Simulation summary

MgSiO3 glass, reaction Mg-O + H2 → Mg-H + H-O of one molecule with one Mg-O bond, at one 1.91 Å bond picked for a low transition state, with the attacked Mg bonded to 5 O, and the leaving O to 1 Si and 2 Mg at angles of 88° and 170° to the bond, at the transition state | r2SCAN+rVV10 (remark: a learned potential made the glass; other bonds change too; the attacked bond doesn't fully break) | r(Mg_attacked–O_leaving) 2.22 Å | r(Mg_attacked–H_mol) for the molecule's attacking atom 1.83 Å | r(attacking H···transferred H) 1.86 Å | O···H distance (leaving atom to transferred atom) 0.99 Å